crystal & theory & remark & result \\
\hline
crystalline Re on amorphous Al2O3 & r2SCAN with HSE06 band edges & a learned potential made the glass; doubtful & Schottky barrier to the valence band 4.002 eV \\
amorphous HfO2–largely disordered OsTl interface, interfacial oxygen 7 nm⁻² & r2SCAN with HSE06 band edges & a learned potential made the glass; doubtful & Schottky barrier to the valence band 2.823 eV \\
body-centered tetragonal In(101) on a rhombohedral Bi2Se3(0001) substrate & r2SCAN+rVV10 with HSE06 band edges & this method failed a lab check: a barrier's change between two metals on one substrate & Schottky barrier to the valence band 1.20 eV \\
largely disordered LuNi on amorphous ZrO2 & r2SCAN with HSE06 band edges & a learned potential made the glass; doubtful & Schottky barrier to the valence band 4.429 eV \\
amorphous Al2O3–crystalline Lu interface, interfacial oxygen 2 nm⁻² & r2SCAN with HSE06 band edges & a learned potential made the glass; doubtful & Schottky barrier to the valence band 5.215 eV \\
amorphous Ge0.6Ba0.4O1.6 on 4H-SiC & r2SCAN with hybrid band edges & a learned potential made the glass & valence band offset (4H-SiC relative to Ge0.6Ba0.4O1.6) 2.583 eV \\
amorphous HfO2–Pt3Si interface & r2SCAN with HSE06 band edges & a learned potential made the glass; doubtful & Schottky barrier to the valence band 3.044 eV \\
amorphous Al2O3–crystalline Tc interface, interfacial oxygen 7 nm⁻² & r2SCAN with HSE06 band edges & a learned potential made the glass; doubtful & Schottky barrier to the valence band 2.983 eV \\